Relaxed structures from a DFT study of the reaction Si3H8* → SiH3SiH2* + SiH3* on Ru/Si-terminated CsCl-type RuSi(110) precovered with 3.1 PF3 per nm²

They can include metastable forms and reference structures, such as a clean host or a free molecule. Learned potentials proposed many of the starting structures, and made any amorphous part.

A slab (F9P3Ru32Si32), relaxed in rev-vdW-DF2 with the first 32 atoms held:
76
Lattice="10.1525 0 0 -3.3842 9.5719 0 0 0 25" pbc="T T F"
Ru 0.846 1.196 6
Si 3.384 1.196 6
Ru 5.922 1.196 6
Si 8.46 1.196 6
Si 0 3.59 6
Ru 2.538 3.59 6
Si 5.076 3.59 6
Ru 7.614 3.59 6
Ru -0.846 5.982 6
Si 1.692 5.982 6
Ru 4.23 5.982 6
Si 6.768 5.982 6
Si -1.692 8.375 6
Ru 0.846 8.375 6
Si 3.384 8.375 6
Ru 5.922 8.375 6
Si 0 0 8.072
Ru 2.538 0 8.072
Si 5.076 0 8.072
Ru 7.614 0 8.072
Ru -0.846 2.393 8.072
Si 1.692 2.393 8.072
Ru 4.23 2.393 8.072
Si 6.768 2.393 8.072
Si -1.692 4.786 8.072
Ru 0.846 4.786 8.072
Si 3.384 4.786 8.072
Ru 5.922 4.786 8.072
Ru -2.538 7.179 8.072
Si 0 7.179 8.072
Ru 2.538 7.179 8.072
Si 5.076 7.179 8.072
Ru 0.909 1.151 10.127
Ru 5.925 1.193 10.102
Ru 2.537 3.592 10.1
Ru 7.551 3.633 10.127
Ru -0.843 5.982 10.1
Ru 5.918 8.376 10.102
Si 3.401 1.215 10.164
Si 8.463 1.199 10.159
Si -0.001 3.588 10.157
Si 5.061 3.568 10.164
Si 1.676 5.96 10.178
Ru 4.222 5.989 10.171
Si 6.78 6.004 10.164
Si -1.707 8.354 10.164
Ru 0.855 8.37 10.171
Si 3.403 8.402 10.177
Ru 7.629 0.021 12.128
Ru -0.845 2.395 12.072
Ru 4.229 2.388 12.12
Ru 0.836 4.771 12.125
Ru 7.611 7.176 12.121
Si 5.096 0.011 12.217
Si 1.667 2.403 12.249
Si -1.674 4.766 12.249
Si 3.37 4.767 12.208
Si -0.014 7.159 12.208
Si 5.08 7.201 12.217
Si 10.141 0.026 12.26
Si 6.797 2.391 12.26
Ru 5.912 4.792 12.318
Ru 2.536 7.177 12.336
Ru -0.837 9.564 12.318
P 2.427 0.082 14.527
P 6.039 4.712 14.527
P 2.497 7.122 14.538
F 1.5 1.151 15.23
F 7.356 4.195 15.23
F 5.026 3.804 15.325
F 3.041 5.853 15.31
F 1.12 7.206 15.309
F -1.478 8.395 15.322
F 3.727 0.377 15.373
F 5.886 6.038 15.37
F 3.272 8.222 15.36
